HSE06 gives Mg on Si's site next to Ti on Si's site in 4H-SiC [P63mc] (4H polytype, charge 0, spin 1, on the quasi-cubic site of Si and the quasi-cubic site of Si, about C1 symmetry, nucleus: C with 3 Si at 1.83 to 1.85 Å and 1 Mg at 2.12 Å, 3.43 Å from the atom with the most spin) (remark: the ground state is unsure) a ¹³C isotropic hyperfine parameter a_iso of 15.6 MHz, a dipolar part of the ¹³C hyperfine interaction, (A∥ − A_iso)/2 of 12.4 MHz, a spin-up minus spin-down electron count in the atom's Voronoi cell of 0.258 electrons, an atomic s spin population ρs (PAW sphere) of 0.009 electrons and a l = 1 component of the spin population in the atom's PAW sphere of 0.143 electrons. r2SCAN+rVV10 predicts that the etch reaction 1/2 Fe2O3(s) + 3 Hhfac(g) → Fe(hfac)3(g) + 1.5 H2O(g) of bulk Fe2O3 [R-3c] (remark: another spin state is close in energy) has a net reaction energy per atom removed of -0.22 eV. HSE06 predicts that the H_i–Se_As pair in zinc-blende AsGa (charge +1, spin 1/2, about C3v symmetry, nucleus: Se with 1 H at 1.76 Å and 3 Ga at 2.52 to 2.53 Å, part of the defect and with the most spin) (remark: this charge is never the stable one) has a spin-up minus spin-down electron count in the atom's Voronoi cell of 0.373 electrons, an atomic s spin population ρs (PAW sphere) of 0.015 electrons, a l = 1 component of the spin population in the atom's PAW sphere of 0.247 electrons and an atomic d spin population ρd (PAW sphere) of 0.003 electrons. r2SCAN predicts that Pd diffusion along the coincidence interface of Ir(111) with O-terminated α-quartz SiO2(0001) (matched at 13:4 surface cells, rotated by 13.9°, SiO2 strained by -0.4% and -0.4%) (remark: this method missed its lab check; an idealized interface) has a ΔE_sub of Pd relative to the most stable Pd state there of 0.00 eV, a relative energy of the substitutional Pd–vacancy pair on Ir sites, referenced to the most stable Pd state there of 0.08 eV and an energy penalty for Pd as an interstitial or interstitialcy relative to its most stable state there of 0.18 eV. r2SCAN predicts that F on O's site next to Sr on Zr's site in monoclinic ZrO2 [P21/c] (in its lowest form at each charge) (remark: not checked against measurements) has a relaxation volume ΔV_rel of the -1 charge state, Fermi energy at the valence band edge of 13.6 Å³, a relaxation volume for q = -1, EF at the CBM of 13.4 Å³, a change in formation energy per unit tensile biaxial strain in the (001) plane for charge state -1 with the Fermi level at the valence band maximum of -224 meV/% and a dE_f/dε (uniaxial stress ∥ [100], tensile ε > 0, q = -1, EF = E_VBM) of -112 meV/%. r2SCAN ΔSCF on r2SCAN+rVV10 geometries predicts that a B atom (bonded to 3 H, and to Si and 2 Ti of the surface) of intact adsorbed BH3 on clean C54-TiSi2(001) (coverage 0.64 per nm²) (remark: its lab check passed, but had no case like this; the thin slab distorts; the surface is metastable, as it has a lower form; a bond of the surface opens) has a BE(B 1s) relative to the Fermi edge with single-line experimental calibration of 188.03 eV. r2SCAN-D4/SMD//B3LYP-D4 with no outer waters gives the aqueous conversion of [Hf(C9H6NO)(OH)5]²⁻ (pentagonal bipyramidal, singlet, ligand bound by 1 phenolic O and 1 ring N) to [Hf(C9H6NO)(OH)5]²⁻ (octahedral, singlet, ligand bound by 1 phenolic O) (ligand, in any protonation state: 8-hydroxyquinolinate) (remark: not checked against measurements) a ΔG⦵ at 25 °C of -0.1 kJ/mol. HSE06 predicts that a Ti_Al center in B3 AlAs (in its lowest form at each charge) (remark: not checked against measurements) has a Fermi level above EV at which the stable charge state changes between 0 and -1, for a hydrostatic volume change of -1.5% of 1.704 eV, a Fermi level above EV at which the stable charge state changes between 0 and -1, for a hydrostatic volume change of +1.5% of 1.655 eV, a charge transition level ε(0/-1) relative to the VBM at -2% biaxial strain in the (001) plane, most favorable defect orientation of 1.676 eV, a charge transition level ε(0/-1) relative to the VBM at +2% biaxial strain in the (001) plane, most favorable defect orientation of 1.542 eV, a CTL (0/-1) from the valence band edge at -1% strain, [110] uniaxial loading, most favourable orientation of 1.637 eV and a CTL (0/-1) from the valence band edge at +1% strain, [110] uniaxial loading, most favourable orientation of 1.646 eV. HSE06 gives the In_Ga–Cd_Ga pair in wurtzite GaN (charge 0, spin 1/2, about Cs symmetry, nucleus: In with 4 N at 2.10 to 2.11 Å, part of the defect, 5.15 Å from the atom with the most spin) (remark: the isotropic part lacks core polarization) a ¹¹⁵In isotropic hyperfine constant of -74.2 MHz and a ¹¹⁵In dipolar hyperfine coupling T (A∥ = A_iso + 2T) of 5.38 MHz. PBEsol predicts that polar orthorhombic (Pca21) HfO2 with Ba on 3.12% of the cation sites and Ta on 6.25% of the cation sites (stress-free, one quasi-random Hf29Ta2BaO64 cell, lowest unconstrained path found for polarization reversal in 32 formula units) (remark: not checked against measurements) has a ΔEsw (switching barrier) of 48.0 meV per formula unit. RPBE predicts that Mg transport along the Σ9 (221) symmetric [1-10]-tilt grain boundary in face-centered cubic Cu (remark: the same calculation in r2SCAN missed its lab check) has a ΔE_sub of Mg relative to the most stable Mg state there of 0.00 eV, a relative energy of the substitutional Mg–vacancy pair on Cu sites, referenced to the most stable Mg state there of 0.02 eV and an energy penalty for Mg as an interstitial or interstitialcy relative to its most stable state there of 0.75 eV. PBEsol ΔSCF on r2SCAN+rVV10 geometries predicts that an N atom (bonded to 2 C and Zr) of intact adsorbed ZrCp(NMe2)3 on bare (100)-oriented silicon surface with asymmetric dimers in a primitive (2×2) pattern (coverage 0.85 per nm²) (remark: not checked against measurements; partly dissociated, with a bond stretched by over 18%) has a N 1s core-level binding-energy shift relative to N bonded to 2 C and Zr in gaseous ZrCp(NMe2)3, averaged over 3 such atoms of 0.33 eV.